According to r2SCAN, tetragonal Pt₉FeNb₂ (P4/mmm) has a PDOS(EF) of niobium 4d orbitals per eV per atom of Nb of 0.41, a PDOS(EF) of iron 3d orbitals per eV per atom of Fe of 0.64 and a PDOS(EF) of platinum 5d orbitals per eV per atom of Pt of 0.17. At the r2SCAN level, tetragonal InNi₃La₂Ge₄ (P4̄m2) shows a PDOS(EF) of lanthanum 5d orbitals per eV per atom of La of 0.40, a PDOS(EF) of lanthanum 4f orbitals per eV per atom of La of 0.092, a PDOS(EF) of nickel 3d orbitals per eV per atom of Ni of 0.53, a PDOS(EF) of indium 5s orbitals per eV per atom of In of 0.021, a PDOS(EF) of indium 5p orbitals per eV per atom of In of 0.12 and a PDOS(EF) of germanium 4s orbitals per eV per atom of Ge of 0.050.